Calculated properties

formula; functional; remark; result
a single In adatom at a close-packed step of Ta(110); r2SCAN+rVV10; "this method missed its lab check on barriers; the slab's magnetism may be an artefact"; step-edge diffusion barrier (hopping along the step's foot) 0.256 eV
single Nb atom adsorbed at a close-packed step of Au(100); GGA-PBEsol; "the same calculation in r2SCAN+rVV10 missed its lab check on barriers; the adatom is metastable, as it's lower once it enters or rearranges the surface"; step-edge diffusion barrier (hopping along the step's foot) 0.501 eV
single Mg atom adsorbed at the B step edge (triangular microfacet) of Ti(0001); r2SCAN+rVV10; this method missed its lab check on barriers; "step-edge diffusion barrier (hopping along the step's foot) 0.151 eV; E_a for step descent by hopping (initial state at the upper step edge) 0.740 eV; activation energy for step descent via the exchange mechanism, starting at the upper edge 0.506 eV"